Calculated properties

DFT (r2SCAN) gives an In atom (bonded to 5 O; 3.63 Å from the defect) at interstitial H (charge -1; as H on metal; nearest metals In at 1.8 Å, Ga at 2.5 Å, Ga at 2.8 Å, Ga at 2.9 Å and Ga at 3.0 Å) in indium gallium oxide (amorphous, 2 In per 1 Ga) (remark: such values missed their lab check, which had only other elements; a learned potential made the glass; usually not the lowest form at this charge; includes a lasting rearrangement of the glass) a C_Q(¹¹⁵In) of 207 MHz and an asymmetry parameter of the nuclear quadrupole interaction of 0.76.
r2SCAN on r2SCAN+rVV10 geometries gives a Cl atom (bonded to B, and to Hf of the surface; Cl-B 1.87 Å, Cl-surface Hf 3.00 Å) of intact adsorbed BCl3 on amorphous HfO2 with 6.7 F atoms/nm² (surface coverage 0.84 nm⁻²) (remark: one small patch, and a learned potential made the glass; the surface is metastable, as it has a lower form) a Q_Bader of Cl (ground state) of -0.70 e, a Bader charge on Cl in the core-hole state, including the charge of the hole of 0.03 e and a gain in QTAIM electron population of the adsorbate due to the core hole (exaggerates the charge transfer) of 0.17.
ωB97M-V/C-PCM//B3LYP-D4 predicts that NH3-assisted hydrolysis of the Ge–Ge bond in the germanium cluster model GeH(GeH3)2-GeH3 in aqueous solution (3 more waters included explicitly, 1 mol dm⁻³ etchant, proceeds directly with no adduct) (remark: this method missed its lab check) has a reactant-complex free energy at 25 °C, referenced to the free reactants of 46.8 kJ/mol, a ΔG(separated reactants → intermediate) at 25 °C, with the bond cleaved and a new substituent on the central atom of 128.2 kJ/mol, a Gibbs free energy of the second transition state (H transfer) relative to the separated reactants at 25 °C of 150.0 kJ/mol and a ΔGPC relative to isolated reactants (T = 25 °C) of 60.3 kJ/mol.
HSE06-D3//r2SCAN+rVV10 predicts that acetic acid adsorbed on GaN(0001), with three F for every four top Ga atoms (coverage 0.95 per nm², intact) (remark: not checked against measurements; the slab has an unscreened polarization field; a bond of the surface opens) has an E_ads (negative for stable adsorption) of -2.27 eV.
harmonic transition-state theory on optB88-vdW//rev-vdW-DF2 predicts that the conversion of adsorbed Ru(acac)2(CO)2 into adsorbed Ru(acac)2(CO) plus adsorbed CO on Ru(0001) covered beforehand with 23.9 B per nm² (1.59 nm² cell, acac: acetylacetonate) (remark: the same calculation in rev-vdW-DF2 missed its lab check on clean surfaces' barriers; the surface itself rearranges; the barrier may be too high, as the path starts above the reactants' lowest state; the saddle has no imaginary mode on a rigid slab; the search may have missed a lower arrangement of the layer; may be too fast, as any rise to the separated fragments isn't counted) has a log10 of the forward rate constant in s⁻¹ at 200 °C of 1.2, a log10 of the forward rate constant in s⁻¹ at 300 °C of 3.3 and a log10 of the forward rate constant in s⁻¹ at 400 °C of 4.8.
DFT (r2SCAN) gives F_O in amorphous In-Ga-Zn-O (In:Ga:Zn = 1:3:6) (fourfold oxygen site, bonds of 1.92 and 1.97 Å to Zn, 2.03 Å to Ga and 2.23 Å to In before defect formation) (remark: a learned potential made the glass; not checked against measurements; one site in one model; a lower form of another sort isn't counted) a Fermi level, counted upwards from the conduction band minimum, at which the ion takes two electrons and parts into a neutral O vacancy and a distant ion (charge +1) of 0.62 eV.
optB88-vdW on rev-vdW-DF2 geometries gives an ordered monolayer of the phosphonic acid C6H7O3P (R-PO(OH)2 → RPO3H* + ½ H2, R = phenyl) on bare Pd(111) (4.36 molecules per nm², 2 per cell) (remark: not checked against measurements; r2SCAN+rVV10's magnetism here may be an artefact; without spin, though the layer may be magnetic) a reaction energy per molecule relative to the uncoated surface and gas-phase molecules (negative = favorable) of -1.49 eV.
LAK on r2SCAN geometries gives an O atom (bonded to 1 Ga and 3 Zn at 1.85 to 2.20 Å) in gallium zinc oxide (amorphous, 1 Ga per 2 Zn) (quenched, defect-free, sample ID 6) (remark: such values missed their lab check; a learned potential made the glass) a ¹⁷O NMR quadrupolar coupling parameter C_Q of -2.70 MHz.
RPBE//rev-vdW-DF2 gives Ta(NH2)Cp(CO)2 adsorbed on N-terminated ε-TaN(10-11) (remark: the same calculation in rev-vdW-DF2 missed its lab check) a formation energy E_f with respect to solid tantalum and gaseous CH4, H2O, NH3 and H2 of 6.99 eV.
DFT (r2SCAN) predicts that Zn2SnO4 (P4122) doped with H on 1.56% of the O sites (7.7×10²⁰ cm⁻³) (periodic array of neutral dopants, site beside 3 Zn and 1 Sn, at the undoped r2SCAN lattice, site symmetry 1) (remark: not checked against measurements) has a change in Fermi level penetration into the conduction band caused by the spin–orbit interaction (undoped host, rigid-band model, matched electron concentration) of 0.000 eV.
PBEsol on rescaled r2SCAN geometries gives cleavage along a (111) plane doped with Mn at Ir sites in Ir (Fm-3m, #225) (Γ_Mn = 3.91 nm⁻² (1 per 4 primitive 2D cells), cell charge q = 0, cleaved between atomic planes spaced by 2.22 Å) (remark: not checked against measurements) a W_sep(with Mn) − W_sep(pure) per Mn atom for rigid cleavage of 0.17 eV, a rigid-block cohesive strength estimated at the separation of maximum traction in r2SCAN of 43.7 GPa and a relative change in peak traction compared with the pure crystal, estimated at the r2SCAN peak opening of -2.4 %.
one-shot HSE06 on r2SCAN+rVV10 orbitals and geometries predicts that a free-standing (001) film of 6 cation layers cut from θ (C2/m) Al2O3 (indexed on a 11.8 × 2.9 × 5.6 Å cell, 2×1 cell, with 1 × (3 O replaced by 2 N) on each face per 34 Å² cell) (remark: not checked against measurements) has an E_sub per 2 N replacing 3 O (bare film reference, NH3 source, H2O by-product, negative if favorable) of 5.105 eV and a ΔIP vs. bare film (bulk VBM reference, mean of both surfaces) of -2.28 eV.
r2SCAN+rVV10 gives tin-doped tetragonal-phase ZrO2 (P42/nmc), doping level 6.25% of cation sites (coherent with the (111) plane of the polar phase at +2% biaxial strain, in its own most stable orientation, one SQS supercell (Zr30Sn2O64)) (remark: this method missed its lab check; the tetragonal cell is distorted, and is tetragonal only on average) a relative energy with respect to the ferroelectric Pca2_1 film of 12.0 meV per formula unit.
HSE06-D3(BJ)//r2SCAN+rVV10 predicts that the reaction Ni(py)* + 2 F* → Ni vacancy + NiF2(py)(g) (py = pyridine) at a top Ni atom (originally bonded to 5 F) on (110) NiF2 (periodic surface cell, 1.20 nm² in area) (remark: not checked against measurements) has an E_des(etch product) of 5.52 eV.
r2SCAN+rVV10 predicts that the etch step COF2(g) → COF (on 1 As) + F (on 1 In) (COF2 breaking its C-F bond) on unpassivated In0.5Ga0.5As(110) surface (simulation box with 1.46 nm² in-plane area) (remark: not checked against measurements; the alloy is an ordered stand-in; the path starts from an adduct; the saddle covers only a later part of the step; the saddle covers only part of the step) has a reverse barrier of 0.32 eV.
r2SCAN with semicore states gives an In atom (bonded to 6 O at 2.12 to 2.23 Å) (the higher in coupling of 2 such) in amorphous In2O3 (defect-free, quenched sample 6) (remark: such values missed their lab check, which had only other elements; a learned potential made the glass) a C_Q(¹¹⁵In) of 109 MHz.